Computed values

| Formula | Space group | System | Theory | Result | lab value |
|---|---|---|---|---|---|
| ordered In0.75Ga0.25Se | I-42m, #121 | - | LDA | density 6.181 g/cm³; mean distance to the nearest neighbour 2.644 Å; lattice constant a 7.803 Å; lattice constant c 6.442 Å; mean distance from the Se site to its 2 nearest neighbours 2.507 Å | - |
| Hf2TiCN2 | Imm2, #44 | - | PBE | density 10.86 g/cm³; mean distance to the nearest neighbour 2.217 Å; lattice constant a 3.173 Å; lattice constant b 4.504 Å; lattice constant c 9.515 Å; mean distance from the Ti site to its 6 nearest neighbours 2.233 Å | - |
| TiMoN2 | P-3m1, #164 | - | PBE | density 7.205 g/cm³; mean distance to the nearest neighbour 2.148 Å; lattice constant a 2.865 Å; lattice constant c 5.571 Å; mean distance from the Ti site to its 6 nearest neighbours 2.133 Å | - |
| RuRhAl2 | Fm-3m, #225 | - | PBE | density 7.950 g/cm³; mean distance to the nearest neighbour 2.596 Å; lattice constant a 5.995 Å; mean distance from the Rh site to its 8 nearest neighbours 2.596 Å | - |
| ordered Si0.125Ge0.875 | P-43m, #215 | +2% (110) biaxial strain | PBEsol | density 4.783 g/cm³; mean distance to the nearest neighbour 2.454 Å; shortest distance from Si to its first shell of neighbours 2.434 Å; longest distance from Si to its first shell of neighbours 2.457 Å; strain normal to the (110) plane -0.838 % | - |
| CoPt3Ge2Si2 | P4mm | - | PBEsol | density 12.32 g/cm³; mean distance to the nearest neighbour 2.457 Å; lattice constant a 4.764 Å; lattice constant c 5.020 Å; mean distance from the Pt site to its 10 nearest neighbours 2.691 Å | - |
| Nb2AlCN2 | I4mm, #107 | - | r²SCAN | density 6.811 g/cm³; mean distance to the nearest neighbour 2.100 Å; lattice constant a 3.057 Å; lattice constant c 13.19 Å; mean distance from the Al site to its 6 nearest neighbours 2.120 Å | - |
| zinc-blende PbTe | - | - | LDA | density 6.121 g/cm³; mean distance to the nearest neighbour 3.090 Å; lattice constant a 7.136 Å; mean distance from the Pb site to its 4 nearest neighbours 3.090 Å | PbTe (altaite, Fm-3m): density = 8.16 g/cm³ (293 K) |
| PbSi4C3Ge2 | P3m1, #156 | - | rVV10 | density 5.261 g/cm³; mean distance to the nearest neighbour 2.124 Å; lattice constant a 3.201 Å; lattice constant c 17.82 Å; mean distance from the Pb site to its first shell of neighbours 2.458 Å | - |
| ordered Sn0.5Si0.25Ge0.25S2 | Pmmm, #47 | - | PBEsol | density 3.926 g/cm³; mean distance to the nearest neighbour 2.396 Å; lattice constant a 3.592 Å; lattice constant b 8.271 Å; lattice constant c 8.465 Å; mean distance from the S site to its first shell of neighbours 2.461 Å | - |
| CrPtSe2 | P-3m1 | - | PBE | density 9.144 g/cm³; mean distance to the nearest neighbour 2.626 Å; lattice constant a 3.868 Å; lattice constant c 5.676 Å; mean distance from the Cr site to its 8 nearest neighbours 2.664 Å | - |
| Al4PN3 | P-43m, #215 | - | PBEsol | density 2.975 g/cm³; mean distance to the nearest neighbour 1.993 Å; lattice constant a 4.657 Å; mean distance from the N site to its 4 nearest neighbours 1.963 Å | - |